Calculated properties

SrHgS2 (Pnnm); r²SCAN; density 5.18 g/cm³; energy above competing phases -16 meV/atom; cohesive energy 3.41 eV/atom
Sr4RuO6 (R-3c); r²SCAN; density 5.59 g/cm³; energy above competing phases -2 meV/atom; cohesive energy 5.35 eV/atom
KNa3O4Si (P-1); r²SCAN; density 2.72 g/cm³; energy above competing phases 1 meV/atom; cohesive energy 4.50 eV/atom
scandium aluminum nitride ScAl31N32 (P-43m); r²SCAN; density 3.27 g/cm³; energy above competing phases 46 meV/atom; cohesive energy 5.80 eV/atom
yttrium bismuth oxide YBiO4 (P2/c); r²SCAN; density 7.62 g/cm³; energy above competing phases -8 meV/atom; cohesive energy 5.17 eV/atom
L21 Cu2GaSc; r²SCAN; density 6.97 g/cm³; energy above competing phases 21 meV/atom; cohesive energy 4.06 eV/atom; states at Fermi level 0.32 per eV per atom
magnesium tin selenide MgSnSe3 (R-3); r²SCAN+rVV10; density 5.19 g/cm³; cohesive energy 3.45 eV/atom
thallium rhodium oxide TlRh2O4 (R-3m); r²SCAN; density 7.51 g/cm³; energy above competing phases 11 meV/atom; cohesive energy 4.36 eV/atom; states at Fermi level 0.39 per eV per atom
BC4NNi9 (P3m1); r²SCAN; density 6.91 g/cm³; energy above competing phases 90 meV/atom; cohesive energy 5.65 eV/atom; states at Fermi level 0.65 per eV per atom
beryllium gallium tin phosphide BeGa2SnP4 (I-4); r²SCAN; density 4.04 g/cm³; energy above competing phases 5 meV/atom; cohesive energy 3.69 eV/atom
intermetallic NaBi2 (Immm); GGA-PBEsol; density 8.09 g/cm³; states at Fermi level 0.43 per eV per atom
lanthanum tungsten oxide La6WO12 (R-3); r²SCAN; density 6.59 g/cm³; cohesive energy 6.96 eV/atom
silver zinc indium sulfide AgZn2InS4 (I-42m); r²SCAN; density 4.56 g/cm³; energy above competing phases 18 meV/atom; cohesive energy 3.26 eV/atom
Ta2S3 (P-62m); r²SCAN; density 8.54 g/cm³; cohesive energy 5.86 eV/atom; states at Fermi level 0.456 per eV per atom
scandium hafnium titanium nitride ScHf6TiN10 (C2/m); r²SCAN; density 10.41 g/cm³; energy above competing phases 20 meV/atom; cohesive energy 7.17 eV/atom; states at Fermi level 0.06 per eV per atom
sodium titanium antimonide NaTi3Sb5 (P6/mmm); r²SCAN+rVV10; density 5.36 g/cm³; energy above competing phases 140 meV/atom; cohesive energy 3.69 eV/atom; states at Fermi level 0.51 per eV per atom
Cd8BeTe9 (C222); r²SCAN+rVV10; density 6.40 g/cm³; energy above competing phases 107 meV/atom; cohesive energy 2.45 eV/atom
cobalt nickel silicide CoNi2Si6 (Immm); r²SCAN; density 5.01 g/cm³; energy above competing phases -16 meV/atom; cohesive energy 5.09 eV/atom; states at Fermi level 0.12 per eV per atom
C4NTi4V (I4/m); r²SCAN; density 5.17 g/cm³; energy above competing phases 52 meV/atom; cohesive energy 6.94 eV/atom; states at Fermi level 0.31 per eV per atom
WAl3 (C2/m); r²SCAN; density 7.21 g/cm³; energy above competing phases 141 meV/atom; cohesive energy 4.74 eV/atom; states at Fermi level 0.40 per eV per atom
intermetallic MgCoGa2 (I4/mmm); r²SCAN; density 6.48 g/cm³; cohesive energy 3.02 eV/atom; states at Fermi level 0.41 per eV per atom
C19Hf26Mo4N13Ta2 (P4/mmm); r²SCAN; density 12.70 g/cm³; cohesive energy 7.73 eV/atom; states at Fermi level 0.23 per eV per atom
MgFeIr2 (P4/mmm); r²SCAN; density 13.65 g/cm³; cohesive energy 5.42 eV/atom; states at Fermi level 0.27 per eV per atom
lithium strontium bismuth telluride LiSr4BiTe3 (Pmmn); r²SCAN+rVV10; density 5.04 g/cm³; energy above competing phases 40 meV/atom; cohesive energy 3.80 eV/atom